DFT results

TaRu2Al [P4/mmm], (110) facet, 6.6 Å film by PBEsol → electronic DOS in a window of about ±0.2 eV centered on the Fermi energy 0.771 states/eV per atom
Tl2As2TiS6 [P-3], (10-10) surface, 17.2 Å film by PW91 → ionization energy 5.37 eV
CsCl-type cobalt monosilicide [Pm-3m] by PBEsol → net magnetization 0.25 μB per atom
Sn4Ge8SeS3Te8 [P3m1] by PBE → CBM effective mass 0.32 m_0
germanium [Ia-3] by PBE → electronic DOS in a window of about ±0.4 eV centered on the Fermi energy 0.219 states/eV per atom
Mg2CdZnS4 [R-3m], (11-20) surface, 9.2 Å film by PBEsol → surface formation energy 0.83 J/m^2
WSeTe, neutral vacancy on the Te sublattice (V_Te) in a sheet, 36-atom cell, from the pure elements by PBEsol → defect formation enthalpy ΔHf 2.14 eV
GeSi5N8 [Pm], Bi substituting for Si (site 5 of 5), 1 in 15 by PET-OMat-S (machine-learned potential) → substitution energy E_sub 7.79 eV
hexagonal indium mononitride by HSE06 → calculated lowest direct band-gap energy E_dir 0.755 eV; vs expt.: band gap 0.67 eV (wurtzite, 300 K)
alpha-cristobalite germanium(IV) oxide, (100) facet, 10.0 Å film by PBE0@PBE → CBM depth below vacuum 4.20 eV
ordered In0.5Ga0.5Te, free-standing 2D crystal by PET-OMat-S+D3(BJ) (machine-learned potential) → E_form -0.22 eV per atom
WC-type niobium(III) nitride by PBEsol → electronic DOS in a window of about ±0.4 eV centered on the Fermi energy 0.130 states/eV per atom
CaMgHf2P4 [P4/mmm], In incorporated on the Mg sublattice (In_Mg), 1 in 8 by PBE → unit cell dimension a 5.390 Å, cell parameter along the c axis 5.362 Å, average distance from the impurity site to the 6 nearest atoms 2.713 Å, relative change in volume per atom 0.422 %
TiHfCN [P4/mmm] by PBEsol → unit cell dimension a 3.152 Å, cell parameter along the c axis 4.369 Å
Li2PtF6 [P42/mnm], (001) surface, 18.3 Å film by rSCAN → calculated lowest direct band-gap energy E_dir 2.849 eV
LaMn2Li3 [P6/mmm], Y incorporated on the La sublattice (Y_La), 1 in 6 by vdW-DF-C09 (remark: doubtful: it includes the strain energy of another functional's geometry) → substitution energy E_sub 0.01 eV